| crystal | symmetry | system | method | remark | result |
|---|---|---|---|---|---|
| HfSiO4 | I41/amd | vacancy of Si, net spin 4 μB at charge +2 and 3 μB at charge +1, in a metastable form at charge +1 | HSE06 | the same atoms are lower as another defect; such barriers missed their lab check, and real ones can be far lower | ΔE_b for hole capture, q = +1 (classical, from potential energy curves along the configuration coordinate) 0.08 eV; Marcus barrier for hole capture in charge state +1 0.08 eV |
| monoclinic HfO2 | P21/c | interstitial H next to interstitial H, net spin 1 μB at charge -1 and 0 μB at charge -2, in a metastable form at charge -2 | r²SCAN | one charge is never the lowest (negative U); the pair isn't bound at some charges; one vibration describes it poorly; the carrier changes its orbital on the way; from an extrapolated curve; such barriers missed their lab check, and real ones can be far lower | classical barrier for electron capture at charge state -1 (configuration-coordinate diagram) 0.17 eV |
| 4H-SiC | - | carbon divacancy (V_C–V_C), kk configuration on C sites, total magnetic moment 1 μ_B for q = -1 and 0 μ_B for q = -2 | HSE06 | such barriers missed their lab check, and real ones can be far lower | classical barrier for electron capture at charge state -1 (configuration-coordinate diagram) 0.00 eV; ΔE_b for e⁻ capture (Marcus), initial charge state -1 0.00 eV |
| β-Si₃N₄ | P6₃/m, hexagonal | N antisite on the Si site (N_Si), net magnetization 0 μB (q = -3), 1 μB (q = -4), metastable geometry for q = -3 | HISS | a lower electronic state was found; one charge is never the lowest (negative U); the same atoms are lower as another defect; an unsure charge correction; one vibration describes it poorly; such barriers missed their lab check, and real ones can be far lower | classical barrier for electron capture at charge state -3 (configuration-coordinate diagram) 0.40 eV |
| zinc-blende SiGe | - | Pd-on-Si substitution (Pd_Si), ordered alloy, total magnetic moment 1 μB for q = -1 and 0 μB for q = -2 | HSE06 | the spin is unsure; such barriers missed their lab check, and real ones can be far lower | classical barrier for electron capture at charge state -1 (configuration-coordinate diagram) 0.02 eV; ΔE_b for e⁻ capture (Marcus), initial charge state -1 0.02 eV; Marcus barrier for hole capture in charge state -2 1.48 eV |
| alpha-quartz SiO₂ | - | As–H complex (As_Si–Hᵢ), net magnetization 1 μB (q = +1), 0 μB (q = 0), metastable geometry for q = +1 | r²SCAN | it has rearranged away from the named sites; one charge is never the lowest (negative U); from an extrapolated curve; such barriers missed their lab check, and real ones can be far lower | ΔE_b for hole capture, q = 0 (classical, from potential energy curves along the configuration coordinate) 0.07 eV; Marcus barrier for hole capture in charge state 0 0.08 eV |
| baddeleyite (ZrO₂) | - | Hg-on-Zr substitution (Hg_Zr), spin state with total moment 1 μB for defect charge -3 and 0 μB for defect charge -4 | DD-r²SCAN | one charge is never the lowest (negative U); it has rearranged away from the named sites; such barriers missed their lab check, and real ones can be far lower | classical barrier for electron capture at charge state -3 (configuration-coordinate diagram) 0.02 eV; ΔE_b for e⁻ capture (Marcus), initial charge state -3 0.03 eV |
| ZnO | - | Ag-on-Zn substitution (Ag_Zn), spin state with total moment 1 μB for defect charge 0 and 0 μB for defect charge -1 | DD-r²SCAN | such barriers missed their lab check, and real ones can be far lower | classical barrier for electron capture at charge state 0 (configuration-coordinate diagram) 0.29 eV; ΔE_b for e⁻ capture (Marcus), initial charge state 0 0.36 eV; Marcus barrier for hole capture in charge state -1 0.17 eV |
| A-type La₂O₃ | - | Zn-on-La substitution (Zn_La), spin state with total moment 2 μB for defect charge +1 and 1 μB for defect charge 0 | HISS | the same atoms are lower as another defect; from an extrapolated curve; such barriers missed their lab check, and real ones can be far lower | classical barrier for electron capture at charge state +1 (configuration-coordinate diagram) 2.42 eV |
| CuAu-type InGaAs₂ | - | Ga antisite on the As site (Ga_As), spin state with total moment 0 μB for defect charge 0 and 1 μB for defect charge -1 | HISS | such barriers missed their lab check, and real ones can be far lower | classical barrier for electron capture at charge state 0 (configuration-coordinate diagram) 0.00 eV; ΔE_b for e⁻ capture (Marcus), initial charge state 0 0.00 eV; Marcus barrier for hole capture in charge state -1 0.17 eV |
| GaN | - | N antisite on the Ga site (N_Ga), spin state with total moment 1 μB for defect charge +1 and 0 μB for defect charge 0 | HISS | the carrier moves to other atoms on the way, and a lower barrier may exist; from an extrapolated curve; such barriers missed their lab check, and real ones can be far lower | ΔE_b for hole capture, q = 0 (classical, from potential energy curves along the configuration coordinate) 2.03 eV |
| diamond cubic Si | Fd-3m | vacancy of Si, net spin 1 μB at charge -1 and 0 μB at charge -2 | HISS | the spin is unsure; one vibration describes it poorly; such barriers missed their lab check, and real ones can be far lower | classical barrier for electron capture at charge state -1 (configuration-coordinate diagram) 0.10 eV; ΔE_b for e⁻ capture (Marcus), initial charge state -1 0.03 eV |
| bixbyite In₂O₃ | - | Al-on-In substitution (Al_In), In site surrounded by 6 O atoms averaging 2.19 Å away, m_tot(q = +1) = 1 μB, m_tot(q = 0) = 0 μB, q = 0 not in its ground-state configuration | HISS | the carrier changes its orbital on the way; the host also self-traps holes; from an extrapolated curve; such barriers missed their lab check, and real ones can be far lower | ΔE_b for hole capture, q = 0 (classical, from potential energy curves along the configuration coordinate) 0.02 eV |
| Ge | - | substitutional Ti (Ti_Ge), net magnetization 1 μB (q = -1), 2 μB (q = -2), metastable geometry for q = -1 | HISS | it has rearranged away from the named sites; a lower state was found; this level is far from its measurements; such barriers missed their lab check, and real ones can be far lower | classical barrier for electron capture at charge state -1 (configuration-coordinate diagram) 0.01 eV; ΔE_b for e⁻ capture (Marcus), initial charge state -1 0.01 eV |
| InGaZnO₄ | P2/m, monoclinic | N–vacancy complex (N_O–V_O), two O sites in an ordered cation arrangement, one with 2 Ga + 2 Zn neighbours (mean distance 2.03 Å), the other with 3 In + 1 Zn (mean distance 2.12 Å), net moment of 0 μB in charge state +3 and 1 μB in charge state +2 | HISS | one charge is never the lowest (negative U); a lower electronic state was found; the pair isn't bound at some charges; one vibration describes it poorly; such barriers missed their lab check, and real ones can be far lower | ΔE_b for hole capture, q = +2 (classical, from potential energy curves along the configuration coordinate) 0.96 eV |
| AlN | - | Y–vacancy complex (Y_Al–V_Al), net magnetization 2 μB (q = -1), 1 μB (q = -2), metastable geometry for q = -2 | HSE06 | the carrier changes its orbital on the way; from an extrapolated curve; such barriers missed their lab check, and real ones can be far lower | classical barrier for electron capture at charge state -1 (configuration-coordinate diagram) 2.16 eV |